Computed values

[DFT (PBE)] orthorhombic NiGe [Pnma, no. 62], (100) face, 10.6 Å thick (remark: doubtful: it includes the strain energy of another functional's geometry): surface energy = 1.68 J/m2
[DFT (PBE)] MoPt2-type VPt2 [Immm, no. 71], (010) face, 3.8 Å thick (remark: doubtful: it includes the strain energy of another functional's geometry): surface energy = 2.72 J/m2
[DFT-LDA] Ga [Cmce], (010) surface, 3.8 Å film: surface energy = 0.86 J/m2 [expt.: Ga (Cmce): mean surface energy = 0.77 J/m² (293 K)]
[DFT (PBEsol)] zinc-blende InP [F-43m], (110) surface, 10.4 Å film: surface energy = 0.70 J/m2 [expt.: surface energy = 0.86 J/m² (single crystal, (110) face, indentation bend fracture)]
[DFT (PBEsol)] MgAl2 [P-3m1], (0001) surface, 21.5 Å film: surface energy = 1.06 J/m2
[PET-MAD-S 1.6 (machine-learned potential)] TaVO5 [P21/m], (010) surface, 9.3 Å film: surface energy = 0.74 J/m2
[PET-OMat-S (machine-learned potential)] Al2Ru [Fm-3m, no. 225], (110) face, 4.1 Å thick: surface energy = 1.31 J/m2
[PET-OMAD-S+D3(BJ) (machine-learned potential)] K2CuAs [Cmcm, no. 63], (010) face, 15.2 Å thick: surface energy = 0.91 J/m2
[DFT (PBE)] Fe2Ni [I4/mmm, no. 139], (110) face, 7.0 Å thick: surface energy = 2.34 J/m2
[revPBE+D3(BJ)] SrAg2As2 [P4/nmm, no. 129], (100) face, 6.6 Å thick: surface energy = 1.20 J/m2
[WC] CaMg2Bi2 [P-3m1], (0001) surface, 22.8 Å film (remark: doubtful: it includes the strain energy of another functional's geometry): surface energy = 0.55 J/m2
[PET-MAD-S 1.6 (machine-learned potential)] AuAlGa [F-43m, no. 216], (110) face, 10.6 Å thick: surface energy = 1.09 J/m2
[DFT (PBE)] In2AlGaP4 [Cm], (010) surface, 6.1 Å film: surface energy = 0.72 J/m2
[DFT (PBE)] WMo [Imma, no. 74], (010) face, 4.4 Å thick (remark: doubtful: it includes the strain energy of another functional's geometry): surface energy = 2.92 J/m2
[PBE+D3(BJ)] hcp Ag [P63/mmc], (0001) surface, 7.0 Å film (remark: doubtful: it includes the strain energy of another functional's geometry): surface energy = 1.40 J/m2 [expt.: Ag (Fm-3m): mean surface energy = 1.14 J/m²]
[DFT (PBEsol)] zinc-blende AlAs, (110) face, 6.1 Å thick: surface energy = 0.86 J/m2
[DFT (PBEsol)] MoSi2C3 [Imm2, no. 44], (010) face, 14.4 Å thick: surface energy = 1.72 J/m2
[DFT-LDA] CaZnBiF [P4/nmm, no. 129], (100) face, 8.4 Å thick (remark: doubtful: it includes the strain energy of another functional's geometry): surface energy = 0.49 J/m2
[DFT (PBEsol)] Al2NP [P3m1, no. 156], (11-20) face, 5.2 Å thick (remark: doubtful: it includes the strain energy of another functional's geometry): surface energy = 0.81 J/m2
[DFT-LDA] HgSbTe2 [P-6m2, no. 187], (11-20) face, 5.2 Å thick (remark: doubtful): surface energy = 0.26 J/m2
[PBEsol+D3] Cd2Zn2S3Te [P3m1], (11-20) surface, 8.1 Å film (remark: doubtful: it includes the strain energy of another functional's geometry): surface energy = 0.44 J/m2
[LAK] B3 BeTe, (110) face, 11.9 Å thick (remark: doubtful: it includes the strain energy of another functional's geometry): surface energy = 0.43 J/m2
[DFT (PBEsol)] CoFe [R-3m, no. 166], (10-10) face, 5.7 Å thick: surface energy = 2.78 J/m2
[MACE-MPA-0 (machine-learned potential)] Zr2OsCu [P4/mmm, no. 123], (110) face, 6.9 Å thick: surface energy = 1.62 J/m2